Simulation summary

Q: What does rev-vdW-DF2 with HSE06 band edges give for a Ti-on-In substitution in wurtzite InN (with the pure elements as reservoirs) (remark: an unsure finite-size correction; not checked against measurements)?
A: The formation energy with Fermi level in mid gap is -4.55 eV and the most stable charge with Fermi level in mid gap is 1 e.

Q: What does DFT (r2SCAN) give for an In atom (bonded to 6 O; 3.87 Å from the defect) at interstitial H (charge -1; as H on metal; nearest metals In at 1.8 Å, In at 2.1 Å, Zn at 2.6 Å, Ga at 3.1 Å and In at 3.2 Å) in amorphous In-Ga-Zn-O (In:Ga:Zn = 3:1:2) (remark: not checked against measurements; a learned potential made the glass; usually not the lowest form at this charge; without the cell's charged background, about 0.2 eV higher per unit of positive charge; with the core hole its sign may differ)?
A: The initial-state In 1s binding-energy shift (relative to its element's mean in the defect-free film) is -0.54 eV and the initial-state In 1s binding-energy shift (relative to the same atom without the defect) is -0.07 eV.

Q: What does DFT (r2SCAN) give for Ge on Ti's site in TiSi2 (space group Fddd) (with a the shortest axis and c the longest)?
A: The relaxation volume (192-site supercell) is 6.1 Å³, the distance from the defect atom to the nearest Si atom is 2.64 Å and the Bader charge of the Ge defect atom is -0.10 e.

Q: What does rev-vdW-DF2//r²SCAN+rVV10 give for F2 adsorbed on H-terminated Si(111), with one H on each top Si atom (coverage 0.87 per nm², reacted: split into 2 × F (on Si), 1 F-F bond opened) (remark: not checked against measurements)?
A: The reactive adsorption energy from the gas (negative if exothermic) is -6.92 eV.

Q: What does RPA+rSE@PBEsol//r²SCAN+rVV10 give for acetic acid adsorbed on fluorinated monoclinic HfO2(001), with 7.6 bridging F per nm² (coverage 0.95 per nm², intact) (remark: not checked against measurements; one of several forms of this termination; the surface is metastable, as it has a lower form)?
A: The adsorption energy (negative if bound) is -1.64 eV.

Task: estimate the r²SCAN ΔSCF on r²SCAN+rVV10 geometries result for an N atom (bonded to 2 H and C, and to Ti of the surface) of intact adsorbed BuNH2 on bare TiN(100) (coverage 0.86 per nm²) (remark: its lab check passed, but had no case like this).
Answer: initial-state part of the N 1s shift (relative to the substrate's own line) 1.76 eV

Task: estimate the rev-vdW-DF2 result for the reaction CH3CH2C(O)CCHC* + O* → CH3CHC(O)CCHC* + OH* on the Mo(110) surface (remark: this method missed its lab check).
Answer: activation barrier from the separately adsorbed reactants 1.32 eV

Q: What does r²SCAN-D4//ωB97X-D3(BJ) give for the gas-phase dissociative electron attachment e⁻ + Sn(CH2Ph)Cl3 → Sn(CH2Ph)Cl2⁻ + Cl (remark: not checked against measurements)?
A: The thermochemical threshold energy at 0 K is 0.38 eV.